compound; case; theory; remark; vacuum-referenced Y 3d5/2 core-level binding energy calibrated against one experimental peak [eV]
surface-fluorinated bixbyite Y2O3(111) (3.1 F_br/nm²); "surface Y atom (bonded to 3 O and 3 F; 1.3 Å below the surface's top heavy atom)"; HSE06 ΔSCF on r²SCAN+rVV10 geometries; "its lab check passed, but had no case like this; its calibration, in a metal, may not carry over; less sure for a transition metal in a compound"; 162.19